Calculated properties

## zinc-blende AsIn in F-43m, Mn dopant on an In site (Mn<sub>In</sub>), defect conc. 1E20/cm3, q = -1, 5 unpaired e⁻, excl. free-carrier scattering
PBEsol (partly with r2SCAN force constants) + T-matrix and Boltzmann transport results
remark: the same calculation in r2SCAN missed its lab check on dopants that give free carriers; the defect's scattering is probably a little low; leaves out scattering by the defect's spin or reorientation; the change in the bonds probably reaches beyond the atoms calculated; the host's gap nearly or wholly closes in this functional
lattice thermal conductivity (LTC) at T = 200 K: 22.3 W/(m K)
lattice thermal conductivity (LTC) at T = 400 K: 11.1 W/(m K)
lattice thermal conductivity (LTC) at T = 600 K: 7.10 W/(m K)

## wurtzite OZn in P6<sub>3</sub>mc, Cr dopant on a Zn site (Cr<sub>Zn</sub>), q = +2, S = 2/2, n<sub>def</sub> = 1×10²⁰ cm⁻³, without phonon–carrier scattering, orientational average
r2SCAN + T-matrix and Boltzmann transport results
remark: this method missed its lab check on dopants that give free carriers; the defect's scattering is probably a little low; leaves out scattering by the defect's spin or reorientation
lattice thermal conductivity (LTC) at T = 200 K: 56.1 W/(m K)
lattice thermal conductivity (LTC) at T = 400 K: 26.8 W/(m K)
lattice thermal conductivity (LTC) at T = 600 K: 17.1 W/(m K)